Calculated properties

A Zr_{Hf}-F_{O} pair in monoclinic HfO₂ (net charge -1, at the O lattice position having 3 Hf atoms 2.04 to 2.14 Å away) was studied in r2SCAN, where its Hf Bader charge (one atom, 3.8 Å from the defect center) equals 2.51 e, its Hf Bader charge (one atom, 4.0 Å from the defect center) equals 2.60 e, its Hf Bader charge (one atom, 4.2 Å from the defect center) equals 2.47 e, its O Bader charge (one atom, 4.7 Å from the defect center) equals -1.35 e, its O Bader charge (one atom, 5.2 Å from the defect center) equals -1.30 e and its O Bader charge (one atom, 6.2 Å from the defect center) equals -1.30 e.